trigonal Cs1 Nb1 O6 Te1 in P312
functional: MACE-MPA-0 (machine-learned potential)
energy of formation: -1.98 eV per atom

Sr2CdI6 in P-31m
functional: DFT-LDA
hole mass (harmonic mean over directions): 0.603 m_e
shear modulus (Hill average): 6.21 GPa
Young's modulus (Hill average): 16.26 GPa
elastic constant C11: 29.51 GPa
elastic constant C12: 10.10 GPa
elastic constant C13: 8.33 GPa